DFT results

Formula, Symmetry, Method, Calculated least direct gap [eV]
ZnBe4Te5, I-4, hybrid DFT (HSE06), 3.29